At the hybrid DFT (HSE06) level, a Si vacancy near the interface of SiO2 on the polar faces of 4H-SiC (3.2 Å into the 4H-SiC from interface 1, the Si face, (0001), of 4H-SiC against SiO2, at a site bonded to 4 C) (remark: one site in one model; this method missed its lab check) shows a C-13 Fermi-contact coupling constant of the atom with the highest spin density, charge state -2 of 59.2 MHz.